Computed values

GGA-PBEsol run on wz-Zn0.67Mg0.33O with a cation-site Sr concentration of 16.7%, zero external stress, random alloy modelled by one Zn24Mg16Sr8O48 SQS (remark: the same calculation in r2SCAN+rVV10 missed its lab check) finished: optical permittivity perpendicular to c = 3.95, optical permittivity along c = 4.01